With DFT-r2SCAN, we obtain for orthorhombic AlCoFeGaIr2Mn2 (space group Pmm2) (1:1 superlattice) (remark: doubtful: the cells may differ in a second way, such as a distortion that only some of them made, so their differences needn't come from the stated change) an average nearest-neighbor distance of 2.552 Å, an a of 4.135 Å, a unit cell dimension b of 4.180 Å and a lattice parameter c of 6.124 Å.